DFT results

Cu2CdSiS4 in No. 121 by GGA-PBEsol (remark: without LO-TO splitting) => highest phonon wavenumber at q = 0 (without LO–TO splitting) 500 1/cm
SnTeS4 in No. 12, sheet, 1 layer by rVV10 => calculated lowest direct band-gap energy E_dir 1.135 eV
NbMnCoGa, (110) film, about 10 Å thick, with Ni for the outermost Co by GGA-PBEsol => magnetic moment per atom 0.3 μ_B/atom
YPd5Al2 in No. 69, Ga on the Al site, 1 in 8 by HSE => substitution energy 0.6 eV